Simulation summary

The (110) surface of CoSi (P213) (B20 structure, 15.5 Å slab, relaxed in the 1×1 cell, cut between atomic planes 0.39 Å apart, with Si outermost on both sides, for the Co atom 0.62 Å below the outermost atom) was studied in r2SCAN (remark: r2SCAN probably overstates the clean faces' magnetism), where its outward relaxation relative to the bulk-terminated position equals -0.07 Å, its lateral displacement relative to the bulk-terminated position equals 0.07 Å, its Bader charge equals -0.42 e, its nearest Co–Si separation equals 2.25 Å and its atomic magnetic moment equals 0.68 μB.